HSE12 predicts that the (010) surface of Mg2NiGa3 (No. 63) (4.2 Å slab) (remark: doubtful) has a density of states within about 0.2 eV of the Fermi level of 0.372 states/eV per atom.
DFT-HSE06 predicts that the (010) surface of Pd3Te2 (Ibam) (5.5 Å film) has a density of states within about 0.2 eV of the Fermi level of 0.553 states/eV per atom.
rev-vdW-DF2 gives the (100) surface of Ta2Pd (No. 69) (12.7 Å slab) a density of states within about 0.2 eV of the Fermi level of 0.912 states/eV per atom.
DFT-r2SCAN gives the (100) surface of Rh5Pt2 (No. 139) (6.7 Å slab) a density of states within about 0.2 eV of the Fermi level of 1.678 states/eV per atom.
DFT-PBEsol gives the (100) surface of V5Al (Cmmm) (6.4 Å film) a density of states within about 0.2 eV of the Fermi level of 1.220 states/eV per atom.
DFT (LDA) gives the (11-20) surface of ScAl2 (P6/mmm) (6.7 Å film) a density of states within about 0.2 eV of the Fermi level of 0.711 states/eV per atom.
DFT-r2SCAN predicts that the (100) surface of SrPdNiGa5 (No. 44) (10.0 Å slab) has a density of states within about 0.2 eV of the Fermi level of 0.437 states/eV per atom.
DFT (LDA) gives a (10-10)-oriented film of CrGe (slab thickness of about 12 Å) a density of states within about 0.2 eV of the Fermi level of 0.986 states/eV per atom.
DFT-r2SCAN gives the (001) surface of TaPd3 (Pmmn) (4.8 Å film) (remark: doubtful) a density of states within about 0.2 eV of the Fermi level of 0.602 states/eV per atom.
DFT-PBEsol gives 1T-PdSe2 a density of states within about 0.2 eV of the Fermi level of 0.414 states/eV per atom and a mean Fermi velocity of 5.803 10⁵ m/s.
TASK gives a nanosheet of TaFeTe2 (No. 156) (thickness of 3 layers) a density of states within about 0.2 eV of the Fermi level of 0.253 states/eV per atom, a spin polarisation near the Fermi level of -99.77 % and a largest spin moment on one atom of 2.014 μB.
DFT-r2SCAN gives the (11-20) surface of NbCrGaC (No. 186) (7.5 Å slab) a density of states within about 0.2 eV of the Fermi level of 0.525 states/eV per atom, a spin polarisation near the Fermi level of 32.29 % and a largest spin moment on one atom of 2.696 μB.